Within ωB97X-D3(BJ), the reactant complex of the gas-phase ligand exchange SiF4 + Si(CH3)3(N(CH3)2) → SiF3N(CH3)2 + SiF(CH3)3 (multiplicity = 1) is found to have a Si–F separation for the bond created by the reaction of 2.95 Å and a Mayer bond order of the Si–F bond formed in the reaction of 0.03.
the transition state for the gas-phase protolysis reaction SiF4 + CH3CH2OH → SiF3OCH2CH3 + HF (singlet pathway) was studied in ωB97X-D3(BJ), where its r(Si–F) for the bond being broken equals 1.93 Å, its Si-F Mayer bond order (breaking bond) equals 0.60, its r(H–O) for the bond being broken equals 1.18 Å, its H-O Mayer bond order (breaking bond) equals 0.47, its length of the forming Si–O bond equals 1.72 Å and its MBO(Si···O) for the bond being formed equals 0.90.
the transition state of the gas-phase ligand exchange GaF3 + SiCl(CH3)3 → GaClF2 + SiF(CH3)3 (singlet path) was studied in ωB97X-D3(BJ), where its length of the forming Si–F bond equals 2.03 Å and its MBO(Si···F) for the bond being formed equals 0.41.
Within ωB97X-D3(BJ), the TS for the homogeneous vapor-phase exchange of ligands that converts SiHF3 and BH3 into SiH2F2 and BH2F (singlet pathway) is found to have a r(Si–F) for the bond being broken of 1.79 Å, a Si-F Mayer bond order (breaking bond) of 0.65, a r(B–H) for the bond being broken of 1.28 Å, a B-H Mayer bond order (breaking bond) of 0.58, a length of the forming Si–H bond of 1.71 Å and a MBO(Si···H) for the bond being formed of 0.41.
Within ωB97X-D3(BJ), the gas-phase reaction SiF(OCH3)3 + CH3OH → Si(OCH3)4 + HF is found to have a d(Si-F) for the reacting bond of reactant 1 of 1.60 Å, a Mayer bond order of the first reactant's reacting silicon–fluorine bond of 1.10, a net charge on the Si atom in reactant 1 by Hirshfeld partitioning of 0.57 e, a r(H-O) for the reacting bond of reactant 2 of 0.96 Å and a H-O Mayer BO (reacting bond, reactant 2) of 0.98.
the reactant-side complex (gas-phase ligand exchange, MoF5 + SiH2Cl2 → MoHF4 + SiHCl2F) (doublet state) was studied in ωB97X-D3(BJ), where its Si–F separation for the bond created by the reaction equals 2.78 Å and its Mayer bond order of the Si–F bond formed in the reaction equals 0.05.
Within ωB97X-D3(BJ), the transition state for the gas-phase protolysis reaction SiF4 + CH3C(O)OH → SiF3OC(CH3)(O) + HF (singlet pathway) is found to have a r(Si–F) for the bond being broken of 2.12 Å, a Si-F Mayer bond order (breaking bond) of 0.39, a r(H–O) for the bond being broken of 1.36 Å, a H-O Mayer bond order (breaking bond) of 0.31, a length of the forming Si–O bond of 1.68 Å and a MBO(Si···O) for the bond being formed of 0.94.
the ligand redistribution PtH2F4(g) + SiH4(g) → PtH3F3(g) + SiH3F(g) was studied in ωB97X-D3(BJ), where its r(Si–F) for the bond formed in the second product equals 1.61 Å, its Mayer bond order of the new Si-F bond in the second product equals 1.06 and its q_Hirshfeld(Si) in product 2 equals 0.43 e.
the reactant complex of the gas-phase ligand exchange GaF3 + Si(CH3)3(N(CH3)2) → Ga(N(CH3)2)F2 + SiF(CH3)3 (multiplicity = 1) was studied in ωB97X-D3(BJ), where its Si–F separation for the bond created by the reaction equals 3.34 Å and its Mayer bond order of the Si–F bond formed in the reaction equals 0.03.
the second transition state in the aqueous cleavage of the Si-F bond of Si(OH)3-F by OH⁻ (1 further explicit water, etchant at 1 mol/L, associative path; at this point: Si-F breaks) was studied in B3LYP-D4/C-PCM, where its length of the Si–F bond to the leaving group equals 2.261 Å and its magnitude of the imaginary vibrational frequency equals 175 1/cm.
the ligand redistribution PtF6(g) + SiH(CH3)3(g) → PtHF5(g) + SiF(CH3)3(g) was studied in ωB97X-D3(BJ), where its r(Si–F) for the bond formed in the second product equals 1.62 Å, its Mayer bond order of the new Si-F bond in the second product equals 1.07 and its q_Hirshfeld(Si) in product 2 equals 0.45 e.